r²SCAN predicts that interstitial H at the intrinsic stacking fault on (111) in AlAs (F-43m) (charge +1) has a Bader charge of H at the lowest-energy site in the fault of -0.44 e, a nearest-neighbour distance of H at the lowest-energy site in the fault of 1.541 angstrom, a Q_Bader(H), far from the fault of -0.46 e and a d_NN(H) far from the fault of 1.54 angstrom. r2SCAN-D4/SMD//B3LYP-D4 predicts that the aqueous cleavage of the Si-H bond of Si(OSiH3)3-H (a cluster model of silicon's native oxide) by NH2O⁻ (3 further explicit waters, etchant at 1 mol/L, associative path) (remark: this method missed its lab check; the change with temperature is unreliable) has a lg(k/s⁻¹) per bond from Eyring theory at 80 °C and c(etchant) = 1 mol/L of 6.5. LDA on r2SCAN+rVV10 geometries predicts that a (001)-cut slab of θ-Al2O3 (C2/m) with 6 cationic layers and vacuum on both sides (hkl for a 11.8 × 2.9 × 5.6 Å cell, 2×1 in-plane cell, +1 NH3 per face per 34 Å²) (remark: not checked against measurements; sensitive to the arrangement of H) has an absolute vacuum-level difference between the two surfaces of 0.00 eV. rev-vdW-DF2 on r2SCAN+rVV10 geometries gives the reaction P-O + NH3 → P-NH2 + H-O of one molecule with one P-O bond in phosphosilicate glass with one P to eight Si (modelled as Si32P4O74) (at one 1.58 Å bond picked for a low transition state, with the attacked P bonded to 4 O, and the leaving O to 2 P at an angle of 132° to the bond) (remark: barely checked against measurements; the glass is a bond-switching model; other bonds change too; probably about 0.2 eV too low, to judge by coupled cluster on molecules; includes the molecule's move from another atom, where it may react more easily) a barrier height from the molecule's lowest-energy configuration adjacent to the bond of 1.86 eV. PBE0-D3(BJ)/SMD//B3LYP-D4 predicts that the aqueous Si-Si cleavage reaction between HCl and the SiH(SiH3)2-SiH3 cluster model of silicon (adduct-free direct pathway, 1 M etchant as a preformed complex, 3 added explicit waters) (remark: this method missed its lab check) has a maximum Gibbs energy rise from the reactants or any minimum to a later transition state at 25 °C of 141.8 kJ mol⁻¹ and a decadic logarithm of the Eyring–Polanyi rate per bond in s⁻¹ at 25 °C with the pre-formed etchant complex at 1 mol dm⁻³ of -12.0. r²SCAN predicts that N_O in low-density a-InGaZnO4 (4.75 g/cm³) (O site with Ga–O = 1.81 Å and In–O = 2.05, 2.21 Å before defect formation) (remark: a learned potential made the glass; not checked against measurements, and a related check on crystals missed; one site in one model; may include the glass's own relaxation) has a (1−/1+) thermodynamic transition level above the valence band edge of 0.56 eV. GGA-PBEsol gives Ga-substituted AlN in the zinc blende structure, with a Ga cation site fraction of 66.7% (zero external stress, random alloy modelled by one Ga32Al16N48 SQS) a lattice parameter a of 4.457 angstrom. rev-vdW-DF2 predicts that Ti(CH3CH(CH3)O)4 adsorbed on Si-terminated C49-TiSi2(021) (axes a < c < b) (remark: this method missed its lab check on binding energies) has a Gibbs free energy change on adsorption (harmonic) at 200 °C and 10 Pa of -0.10 eV, a Gibbs free energy change on adsorption (harmonic) at 300 °C and 10 Pa of 0.25 eV and a Gibbs free energy change on adsorption (harmonic) at 400 °C and 10 Pa of 0.60 eV.